DFT results

Calculations on TaWO5(OH) (Cm) with r2SCAN+rVV10 yield a calculated density of 6.91 g/cm3 and an E_coh of 6.42 eV atom⁻¹.

With vdW-DF3-opt2, we obtain for BiAs (R3m) a volume per atom of 28.1 A^3/atom.

With phonons at Γ and the response to a field (r2SCAN), we obtain for KNbN2 (Pna21) a static dielectric constant εs (AMSET input) of 14.0 and an effective PO phonon energy ħω_PO of 70 meV.

With r2SCAN+rVV10, we obtain for cubic double perovskite Cs2BiInBr6 a calculated density of 4.47 g/cm3, an energy above the lowest-energy combination of other phases of 72 meV atom⁻¹ and an E_coh of 2.90 eV atom⁻¹.

With HSE06, we obtain for KTeO2F (P21/m) a theoretical bandgap of 4.46 eV.

With r2SCAN+rVV10, we obtain for Na2BaSbH (P4/mmm) a mh* along the heaviest direction of 2.72 m0, a splitting between the top two valence bands at the VBM of 0.00 eV, a closest approach in energy of the next band to the lowest conduction band in the vicinity of the CBM of 0.00 eV, a smallest energy separation to the next band among states near the valence band maximum of 0.00 eV, an abs(Ec↑ − Ec↓) of 0.00 eV and an absolute VBM offset between spin channels of 0.00 eV.

With r2SCAN, of the electrons alone, at long wavelengths, we obtain for Ca2HfZrN4 (R-3m) a n of 2.890 and a double refraction of 0.286.

With r2SCAN+rVV10, we obtain for CuS (P-6m2) a magnetic moment of 0.00 μB per atom.

Calculations on NaCaTaS4 (Pnma) with an independent-particle absorption spectrum (r2SCAN+rVV10, shifted to HSE06's gap) yield a birefringence Δn at 589 nm of 0.115, an optical constant n at 589 nm of 2.26 and a theoretical energy of the absorption threshold above the fundamental gap of 0.02 eV.

With LDA, we obtain for Y3Ag3Hg2 (P-62m) a formation energy of -0.40 eV atom⁻¹.

Calculations on Rb4V2O7 (P-3m1) with r²SCAN yield a magnetic moment of 0.00 μB per atom.

With r2SCAN+U, we obtain for CrO2H (R-3m) a theoretical bandgap of 3.28 eV. In the lab, CrO2H (phase not stated) shows an optical gap of 3.0 eV (n-type inner layer of passive film on Cr, pH 8.5 buffer, photocurrent spectroscopy).

Calculations on MgZrAu2 (Fm-3m) with PBEsol yield a magnetic moment of 0.00 μB per atom.

Calculations on Zr3Ru3SiAs2 (P-62m) with r²SCAN yield a calculated density of 8.61 g/cm3, an energy above the lowest-energy combination of other phases of -56 meV atom⁻¹, an E_coh of 6.18 eV atom⁻¹ and a DOS at EF of 0.57 per eV per atom.

Calculations on HTeO2Cl (P212121) with r2SCAN+D4 yield a calculated density of 4.09 g/cm3 and an energy above the lowest-energy combination of other phases of 17 meV atom⁻¹.

With r²SCAN, we obtain for Zr5AlSb3 (P63/mcm) a formation energy of -0.80 eV atom⁻¹.

Calculations on Li3AuS2 (Ibam) with r2SCAN+rVV10 yield a mh* along the heaviest direction of 1.28 m0, a splitting between the top two valence bands at the VBM of 0.43 eV, a closest approach in energy of the next band to the lowest conduction band in the vicinity of the CBM of 0.62 eV and a smallest energy separation to the next band among states near the valence band maximum of 0.34 eV.

Calculations on OsPS (P21/c) with r²SCAN yield an ε∞ of 15.14, a lowest zone-centre optical mode frequency of 148 1/cm, a top of the phonon spectrum at Γ with the LO–TO correction applied of 513 1/cm and a 1/ε∞ − 1/ε_0 of 0.0183.

With B3LYP, we obtain for calcite-type InBO3 (R-3c) a magnetic moment of 0.00 μB per atom.

With r2SCAN+rVV10, we obtain for Ac2Br3ClF2 (P3m1) a calculated density of 5.70 g/cm3, an energy above the lowest-energy combination of other phases of 17 meV atom⁻¹ and an E_coh of 5.12 eV atom⁻¹.

With PBE with spin-orbit coupling, by independent particles and with the shift to HSE06's gap, where absorption reaches 1 per μm, we obtain for cubic antiperovskite Mg3SbN (gap: HSE06, wavelength: 589, thickness: 500) (remark: by direct transitions alone, 0.17 eV above the indirect gap) an optical absorption edge (taken at α = 1 μm⁻¹, SOC included) of 1.43 eV.

Calculations on K3CuMo2O8 (C2/c) (compare: mixture) with LDA against the same mixture yield a LDA decomposition energy (compound minus competing-phase mixture) of 56 meV atom⁻¹.

With r²SCAN, we obtain for YZrH6 (Pm-3) a volume per atom of 7.8 A^3/atom.

Calculations on Si2(OH)3F5 (P1) with r2SCAN+rVV10 yield a volume per atom of 8.0 A^3/atom.